{"formula": "Bi2ScTiO6", "sg": "R3", "xc": "DFT (PBE)", "energy of formation [eV/atom]": -2.23}
{"formula": "TiO2 (titanium(IV) oxide)", "sg": "P63/mmc", "xc": "DFT-LDA", "energy of formation [eV/atom]": -3.17, "measured": "TiO2 (rutile, P42/mnm): formation enthalpy -226 kcal/mol (298 K)"}
{"formula": "TaNb", "sg": "Cmmm", "xc": "PET-OMAD-S (machine-learned potential)", "energy of formation [eV/atom]": 0.00}
{"formula": "Ge2Si", "sg": "Pmn21", "xc": "RPBE", "remark": "doubtful: it includes the strain energy of another functional's geometry", "energy of formation [eV/atom]": 0.07}
{"formula": "HfPt2S5Te", "sg": "Cm", "xc": "r2SCAN+D3(BJ)", "energy of formation [eV/atom]": -0.80}
{"formula": "Na3Cl2I", "sg": "P-3m1", "xc": "PET-OMAD-S+D3(BJ) (machine-learned potential)", "energy of formation [eV/atom]": -1.79}
{"formula": "Ge2BiSb3Te5Se3", "sg": "Cm", "xc": "DFT (PBEsol)", "energy of formation [eV/atom]": -0.08}
{"formula": "RbYS2", "sg": "R-3m", "xc": "DFT (PBEsol)", "remark": "doubtful: it includes the strain energy of another functional's geometry", "energy of formation [eV/atom]": -1.92}
{"formula": "Sn2PbSi", "sg": "P21/m", "xc": "r2SCAN+SOC", "remark": "doubtful: it includes the strain energy of another functional's geometry", "energy of formation [eV/atom]": 0.18}
{"formula": "Bi2SSeTe", "sg": "R3m", "case": "sheet, 1 layer", "xc": "PET-OMAD-S+D3(BJ) (machine-learned potential)", "energy of formation [eV/atom]": -0.21}
{"formula": "Na6AgAuO2", "sg": "Fm-3m", "xc": "BLYP+D3(BJ)", "energy of formation [eV/atom]": -1.10}
{"formula": "rutile tungsten(IV) oxide", "xc": "DFT (r2SCAN)", "remark": "doubtful: it includes the strain energy of another functional's geometry", "energy of formation [eV/atom]": -2.01, "measured": "WO2 (P21/c): formation enthalpy -570 kJ/mol (298 K)"}
{"formula": "Cs2SiF6", "sg": "Fm-3m", "xc": "DFT (PBEsol)", "energy of formation [eV/atom]": -3.22, "measured": "formation enthalpy -2801 kJ/mol (298 K)"}
{"formula": "Rb2SnBrCl5", "sg": "I4mm", "xc": "SevenNet-l3i5 (machine-learned potential)", "energy of formation [eV/atom]": -1.49}
{"formula": "Pb2TeS", "sg": "R-3m", "xc": "PET-MAD-S 1.6 (machine-learned potential)", "energy of formation [eV/atom]": -0.59}
{"formula": "Hf2GeSi3N8", "sg": "Pm", "xc": "MACE-MPA-0 (machine-learned potential)", "energy of formation [eV/atom]": -0.97}